DFT results

| crystal | symmetry | theory | magnetic moment [μB per atom] |
|---|---|---|---|
| In6HfS8 | Fm-3m | r2SCAN+rVV10 | 0.00 |
| intermetallic Ba<sub>3</sub>ThTl<sub>2</sub>Sn<sub>6</sub> | No. 164 | vdW-DF-cx | 0.00 |
| LaYZnGaGeAsO<sub>2</sub> | No. 160 | r2SCAN+rVV10 | 0.00 |
| Cs<sub>4</sub>TlPb<sub>2</sub>BiO<sub>6</sub> | No. 160 | HSE06 | 0.00 |
| SrSc<sub>2</sub>Se<sub>4</sub> (strontium scandium selenide) | No. 10 | r2SCAN+rVV10 | 0.00 |
| Re6RuOs | P-3m1 | r2SCAN | 0.00 |
| YTc<sub>2</sub>Si (yttrium technetium silicide) | No. 63 | r2SCAN+rVV10 | 0.00 |
| Nb<sub>2</sub>MoSb<sub>3</sub>Te<sub>4</sub> | No. 121 | r2SCAN+rVV10 | 0.00 |
| CdZnSi<sub>2</sub>P<sub>4</sub> | No. 82 | r2SCANh | 0.00 |
| Ti<sub>2</sub>O<sub>3</sub>F<sub>2</sub> | No. 71 | r2SCAN | 0.00 |
| Sc3Ru4Sn | P4/mmm | r2SCAN | 0.00 |
| In<sub>2</sub>Al<sub>2</sub>SnTe<sub>4</sub> (indium aluminum tin telluride) | No. 5 | r2SCAN+rVV10 | 0.00 |
| CrFeAl4 | P1 | r2SCAN | 0.00 |
| Ta<sub>6</sub>Nb<sub>4</sub>O<sub>7</sub> (tantalum niobium oxide) | No. 123 | r2SCAN | 0.00 |
| Ta<sub>2</sub>V<sub>3</sub>Ge (tantalum vanadium germanide) | No. 63 | r2SCAN | 0.00 |
| Sr<sub>7</sub>LaSi<sub>16</sub> (strontium lanthanum silicide) | No. 65 | r2SCAN+rVV10 | 0.00 |